Computed values

Within r²SCAN, Rh7Bi4S4 (C2/m) is found to have a worst-axis resistivity scaling figure of merit ρ_0 × λ of 34.7 ×10⁻¹⁶ Ω m².

Within r²SCAN, tetragonal Mg4Pd15Bi (P4/mmm) is found to have a worst-axis resistivity scaling figure of merit ρ_0 × λ of 19.2 ×10⁻¹⁶ Ω m².

trigonal V4Mn2Fe3 (P-3m1) was studied in r²SCAN, where its worst-axis resistivity scaling figure of merit ρ_0 × λ equals 21.7 ×10⁻¹⁶ Ω m² and its current spin polarization equals 30 %.

Within r²SCAN, tetragonal LaAg4In2 (I4/mmm) is found to have a worst-axis resistivity scaling figure of merit ρ_0 × λ of 19.0 ×10⁻¹⁶ Ω m².